Q: What does r2SCAN+D4 give for trigonal ordered MoBTe0.5Se2.5 (P3m1)?
A: The E_form is -0.44 eV/atom.

Task: estimate the HSE06+D3 result for CaMgAsI (P-3m1).
Answer: calculated band gap E_g 2.50 eV

Q: What does r2SCAN meta-GGA give for Ti3ZnAl (I4mm)?
A: The calculated band gap E_g is 0.00 eV.

Q: What does r2SCAN meta-GGA give for hexagonal CuPtSr2As2 (P-6m2)?
A: The electrical resistivity due to phonon scattering at 300 K in the direction of highest conductivity, calculated with r²SCAN is 25.92 μΩ·cm, the ratio of the largest to the smallest principal resistivity calculated with r2SCAN is 73.36, the electrical resistivity due to phonon scattering at 77 K, calculated with Ziman's formula and the r2SCAN functional is 8.03 μΩ·cm, the r2SCAN relative temperature coefficient of the electron-phonon resistivity, d(ln ρ)/dT, at 300 K is 0.35 % per K, the τ_Drude (300 K, r2SCAN) is 9.7 fs and the Drude plasma frequency calculated with r2SCAN is 3.61 eV.

Q: What does r2SCAN meta-GGA give for orthorhombic Au3Zr (Pmmn)?
A: The ρ is 15.51 g cm⁻³, the formation energy with respect to competing phases is -20 meV per atom, the cohesive energy is 4.51 eV/atom and the Fermi-level density of states is 0.49 per eV per atom.

Task: estimate the r2SCAN meta-GGA result for tetragonal CsHS (P4/nmm).
Answer: magnetic moment per atom 0.00 μB per atom

Task: estimate the HSE06 hybrid DFT result for monoclinic MgPbNa2O4 (P2/m).
Answer: calculated direct band gap 2.82 eV

Q: What does r2SCAN+rVV10 give for monoclinic TiK2S3 (C2/c)?
A: The static dielectric constant κ is 11.5.